We ran r2SCAN with HSE06 band edges on substitutional Er on the Sr site (ErSr) in paracelsian-type Ga2SrSi2O8 and found that its number of unpaired non-4f electrons (q = +1) is 0.00, its number of unpaired non-4f electrons (q = 0) is 1 and its number of unpaired non-4f electrons (q = -1) is 0.00.
We ran HSE06 on V on Ge's site in GeSiO4 [P3121] and found that its (+/0) defect level above the top of the valence band is 2.93 eV, its donor ionization energy (+/0) is 3.58 eV, its acceptor ionization energy (0/-) is 4.70 eV and its (0/-) defect level below the bottom of the conduction band is 1.80 eV.
When AuBiCl4 [C2/c, monoclinic] is calculated with HSE06, the calculated band gap energy Eg of the free-standing monolayer is 3.90 eV.
We ran HSE06 on a VNb2O6(100) slab [P42/mnm, tetragonal] (terminated by 3 O over Nb2V, from the bulk band edges) and found that its E_vac − E_CBM is 5.37 eV.